Calculated properties

A free-standing wire, 0.47 nm across and running along [111], of Co in #225 (10-atom repeat unit, axial transport at 300 K) was studied in r2SCAN on rescaled PBEsol geometries (remark: not checked against measurements; partly reconstructed from the ideal cut; a lower magnetic state may have been missed; the density wasn't fully converged), where its ballistic conductance (Fermi level shifted by -0.2 eV) equals 2.33 G₀, its ballistic conductance (Fermi level shifted by -0.1 eV) equals 2.39 G₀, its ballistic conductance (Fermi level shifted by +0.1 eV) equals 2.02 G₀ and its ballistic conductance (Fermi level shifted by +0.2 eV) equals 1.77 G₀.
Within PBEsol + non-self-consistent spin-orbit coupling on rescaled r2SCAN geometries, a free-standing 0.56 nm diameter [100] nanowire of Mo3Al in Pm-3n (8 atoms per repeat, as Al2Mo6, 300 K, current along the wire) (remark: not checked against measurements) is found to have a ballistic conductance of 3.79 G₀, a ballistic conductance per cross-sectional area of 1.21 ×10¹⁵ S/m², a ratio to the bulk's ballistic conductance per area of 2.19 and a ratio to the bulk's conductivity (at the same constant relaxation time) of 2.82.
A free-standing wire, 1.07 nm across and running along [0001], of Ti in #194 (24-atom repeat unit, axial transport at 300 K) was studied in PBEsol on rescaled r2SCAN geometries (remark: not checked against measurements; functionals differ widely on its moments), where its ballistic conductance equals 7.75 G₀, its ballistic conductance per cross-sectional area equals 0.686 ×10¹⁵ S/m², its ratio to the bulk's ballistic conductance per area equals 0.928 and its ratio to the bulk's conductivity (at the same constant relaxation time) equals 0.839.
Within RPBE on rescaled r2SCAN geometries, a free-standing wire, 0.63 nm across and running along [100], of AlCu₃ in #59 (a shorter than b, 11 atoms per repeat, as Al₃Cu₈, 300 K, current along the wire) (remark: not checked against measurements) is found to have a ballistic conductance of 4.58 G₀, a ballistic conductance per cross-sectional area of 1.07 ×10¹⁵ S/m², a ratio to the bulk's ballistic conductance per area of 1.06 and a ratio to the bulk's conductivity (at the same constant relaxation time) of 0.993.
Within DFT-r2SCAN, a free-standing wire, 0.79 nm across and running along [0001], of NTa₂ in #164 (longitudinal transport at 300 K, one 18-atom Ta₁₂N₆ unit per period) (remark: not checked against measurements; magnetic here, unlike the bulk, perhaps spuriously; very sensitive to the Fermi level) is found to have a ballistic conductance of 0.619 G₀, a ballistic conductance per cross-sectional area of 0.0977 ×10¹⁵ S/m², a ratio to the bulk's ballistic conductance per area of 0.106, a ratio to the bulk's conductivity (at the same constant relaxation time) of 0.0151 and a share of the ballistic conductance in the majority spin channel of 52 %.
A free-standing wire, 0.57 nm across and running along [111], of AlOs in #221 (longitudinal transport at 300 K, one 10-atom Al₅Os₅ unit per period) was studied in RPBE on rescaled r2SCAN geometries (remark: not checked against measurements; partly reconstructed from the ideal cut; functionals differ widely on its moments), where its ballistic conductance equals 2.21 G₀, its ballistic conductance per cross-sectional area equals 0.645 ×10¹⁵ S/m², its ratio to the bulk's ballistic conductance per area equals 0.476, its ratio to the bulk's conductivity (at the same constant relaxation time) equals 0.206 and its share of the ballistic conductance in the majority spin channel equals 51 %.
Within RPBE on rescaled r2SCAN geometries, a free-standing 1.02 nm diameter [110] nanowire of TaN in Fm-3m (24 atoms per repeat, as Ta12N12, 300 K, current along the wire) (remark: not checked against measurements) is found to have a ballistic conductance of 4.67 G₀, a ballistic conductance per cross-sectional area of 0.433 ×10¹⁵ S/m², a ratio to the bulk's ballistic conductance per area of 0.268, a ratio to the bulk's conductivity (at the same constant relaxation time) of 0.163 and a share of the ballistic conductance in the majority spin channel of 57 %.
A free-standing 0.61 nm diameter [111] nanowire of TaC in Fm-3m (20 atoms per repeat, as Ta10C10, 300 K, current along the wire) was studied in PBEsol on rescaled r2SCAN geometries (remark: not checked against measurements), where its ballistic conductance (Fermi level shifted by -0.2 eV) equals 0.847 G₀, its ballistic conductance (Fermi level shifted by -0.1 eV) equals 1.32 G₀, its ballistic conductance (Fermi level shifted by +0.1 eV) equals 1.23 G₀ and its ballistic conductance (Fermi level shifted by +0.2 eV) equals 1.83 G₀.
Within RPBE on rescaled r2SCAN geometries, a free-standing 0.44 nm diameter [110] nanowire of RhSi in P213 (8 atoms per repeat, as Rh4Si4, 300 K, current along the wire) (remark: not checked against measurements; partly reconstructed from the ideal cut; run without spin, though it may be magnetic) is found to have a ballistic conductance (Fermi level shifted by -0.1 eV) of 1.58 G₀.